At the MS2 level, TiWAlC in P-3m1 shows a near-Fermi-level density of states (DOS, window half-width ≈ 0.4 eV) of 0.348 states/eV per atom.